First-principles data

tetragonal Be2CaN2(100) slab (I4/mcm, tetragonal), 11.1 Å film
functional: r2SCAN
ionization potential: 5.3 eV

monoclinic InKGe2O6(001) slab (C2/c, monoclinic), 5.4 Å film
functional: HISS
ionization potential: 7.7 eV

Li2SnO3 (Cmc21), (100) surface, 5.0 Å film
functional: r²SCAN+rVV10
ionization potential: 6.5 eV

Sr2CoOsO6 (I4/m), (100) surface, 11.0 Å film
functional: r²SCAN+rVV10
remark: doubtful: the run may have ended in a false, metastable or unconverged electronic or spin state
ionization potential: 4.6 eV

monoclinic Mg5CaSe6(010) slab (C2/m, monoclinic), 17.6 Å film
functional: PBEsol
ionization potential: 5.0 eV

wolframite-type FeMoO4 (P2/c), (001) surface, 4.9 Å film
functional: HSE06
ionization potential: 6.5 eV

monoclinic KNO2(001) slab (P21/c, monoclinic), 10.1 Å film
functional: HSE06
ionization potential: 6.1 eV

orthorhombic TlCO2H(001) slab (Pnna, orthorhombic), 5.8 Å film
functional: PBEsol
ionization potential: 6.3 eV

orthorhombic ErSCl (Pmmn, orthorhombic), atomically thin sheet, 1 layer
functional: r²SCAN+D3(BJ)
ionization potential: 6.8 eV

monoclinic InHBr(001) slab (C2/m, monoclinic), 17.9 Å film
functional: PBEsol
ionization potential: 5.1 eV

Hf4ZrSe10 (C2/m), sheet, 1 layer
functional: r²SCAN+D3(BJ)-ATM
ionization potential: 5.9 eV

orthorhombic PtCaP(110) slab (Pmc21, orthorhombic), 11.5 Å film
functional: r²SCAN+D3(BJ)
ionization potential: 3.5 eV

rhombohedral KPF6(11-20) slab (R-3, rhombohedral), 14.6 Å film
functional: GAM
ionization potential: 9.2 eV

Al2GaP2As (Imm2), (010) surface, 5.9 Å film
functional: PBEsol
ionization potential: 5.4 eV

orthorhombic Ac2CsF7(100) slab (Cmmm, orthorhombic), 15.5 Å film
functional: PBEsol
ionization potential: 7.4 eV

monoclinic Al3BNP3(010) slab (Cm, monoclinic), 5.2 Å film
functional: HSE12
ionization potential: 5.8 eV

orthorhombic CsPO2H2(100) slab (Pnma, orthorhombic), 12.7 Å film
functional: WC
ionization potential: 5.6 eV

monoclinic ordered In0.2Ga0.4Al0.4P(010) slab (Cm, monoclinic), 3.9 Å film
functional: r2SCAN
ionization potential: 6.0 eV

GaTaO4 (Pbcn), (010) surface, 11.6 Å film
functional: HSE06
ionization potential: 8.1 eV

rhombohedral ScYCSe(11-20) slab (R3m, rhombohedral), 3.6 Å film
functional: LDA
ionization potential: 3.9 eV

monoclinic InZnAgTe3(010) slab (Cm, monoclinic), 6.7 Å film
functional: HSE06
ionization potential: 5.6 eV

Rb2HfCl6 (R-3), (0001) surface, 11.6 Å film
functional: r2SCAN
ionization potential: 7.3 eV

monoclinic BiCd2Ag3O6(010) slab (C2/m, monoclinic), 5.1 Å film
functional: r2SCAN
ionization potential: 5.2 eV

orthorhombic CaCs2ClI3(010) slab (Immm, orthorhombic), 6.0 Å film
functional: r²SCAN+D3(BJ)
ionization potential: 6.0 eV